GaIn3P2As2 in Fmm2 by SevenNet-0 (machine-learned potential) → incompressibility 53 GPa
GeS2 in Ibam, under -2.4% of biaxial strain in the (001) plane by PBE0@PBE → calculated largest E_g near the Fermi energy 3.248 eV, calculated energy of the lowest unoccupied state relative to the highest occupied state 3.248 eV; vs lab value: unstrained GeS2 (amorphous): optical gap = 3.15 eV
Al3Mo3Si2Ge in C2 by LAK (remark: doubtful: it includes the strain energy of another functional's geometry) → E_f -0.32 eV/atom
(111) vacancy-ordered double perovskite SnCs2I6 surface, 20.9 Å film by GGA-PBE → EA 5.29 eV